Computed values

a-In-Sn-Ga-O (cation ratio In:Sn:Ga = 41:36:23) by r2SCAN+rVV10 (remark: a learned potential made the glass) => mean Born effective charge (BEC) on gallium atoms 3.02 e, mean Born effective charge (BEC) on indium atoms 3.34 e, mean Born effective charge (BEC) on oxygen atoms -2.08 e, mean Born effective charge (BEC) on tin atoms 4.00 e
amorphous Sb20Ge18Se62 by r2SCAN+rVV10 (remark: a learned potential made the glass) => mean Born effective charge (BEC) on germanium atoms 2.50 e, mean Born effective charge (BEC) on antimony atoms 2.91 e, mean Born effective charge (BEC) on selenium atoms -1.66 e
a-Sn-In-O (cation ratio Sn:In = 56:44) by r2SCAN+rVV10 (remark: a learned potential made the glass) => mean Born effective charge (BEC) on indium atoms 3.36 e, mean Born effective charge (BEC) on oxygen atoms -2.11 e, mean Born effective charge (BEC) on tin atoms 4.07 e
a-In-Zn-O (cation ratio In:Zn = 84:16) by r2SCAN+rVV10 (remark: a learned potential made the glass) => mean Born effective charge (BEC) on indium atoms 3.22 e, mean Born effective charge (BEC) on oxygen atoms -2.15 e, mean Born effective charge (BEC) on zinc atoms 2.12 e
amorphous In57Hf24Zn12Ga7 oxide by r2SCAN+rVV10 (remark: a learned potential made the glass) => mean Born effective charge (BEC) on gallium atoms 3.01 e, mean Born effective charge (BEC) on hafnium atoms 4.87 e, mean Born effective charge (BEC) on indium atoms 3.32 e, mean Born effective charge (BEC) on oxygen atoms -2.27 e, mean Born effective charge (BEC) on zinc atoms 2.20 e
a-LaZrTiOx (La:Zr:Ti = 40:31:29) by r2SCAN+rVV10 (remark: a learned potential made the glass) => mean Born effective charge (BEC) on lanthanum atoms 4.32 e, mean Born effective charge (BEC) on oxygen atoms -2.58 e, mean Born effective charge (BEC) on titanium atoms 4.59 e, mean Born effective charge (BEC) on zirconium atoms 5.09 e
amorphous Si65H22N7C6 at 2.010 g/cm³ by r2SCAN+rVV10 (remark: a learned potential made the glass; the alloy has partly unmixed) => mean Born effective charge (BEC) on carbon atoms -0.54 e, mean Born effective charge (BEC) on hydrogen atoms -0.26 e, mean Born effective charge (BEC) on nitrogen atoms -3.13 e, mean Born effective charge (BEC) on silicon atoms 0.48 e
a-Sb–Te–Se (53 at.% Sb, 26 at.% Te and 21 at.% Se) by r2SCAN+rVV10 (remark: a learned potential made the glass) => mean Born effective charge (BEC) on antimony atoms 2.07 e, mean Born effective charge (BEC) on selenium atoms -2.61 e, mean Born effective charge (BEC) on tellurium atoms -2.08 e